DFT results

freestanding HfO₂ membrane with (100) faces and 8 cation layers, derived from the tetragonal P42/nmc polymorph, indexing cell: 3.6 × 3.6 × 5.2 Å, adsorbate: O (as peroxide), coverage per face: 1 O per 37 Å² cell
functional: one-shot HSE06 on r2SCAN+rVV10 orbitals and geometries
remark: not checked against measurements; it may have no barrier to the lower form; only metastable; the k-mesh can miss a band edge
ionisation energy (mean of both faces): 7.25 eV
electron affinity (mean of both faces): 1.89 eV
theoretical band gap (counting any surface states): 5.36 eV

freestanding ZrO₂ membrane with (110) faces and 8 cation layers, derived from the tetragonal P42/nmc polymorph, 2 adsorbed H₂O per face per 26 Å² surface unit cell, indices based on a 3.6 × 3.6 × 5.2 Å unit cell
functional: r2SCAN+rVV10
remark: the same calculation in HSE06 missed its lab check; sensitive to the arrangement of H; the k-mesh can miss a band edge
ionisation energy (from the bulk band edge, mean of both faces): 6.08 eV

a free-standing (010) film of 6 cation layers cut from polar orthorhombic (Pca21) Hf0.5Zr0.5O2, polar axis c, Hf and Zr in alternate planes, with 2 HF taken up on each face per 27 Å² cell
functional: r2SCAN+rVV10
remark: the same calculation in HSE06 missed its lab check; sensitive to the arrangement of H; the k-mesh can miss a band edge
ionisation energy (from the bulk band edge, mean of both faces): 7.93 eV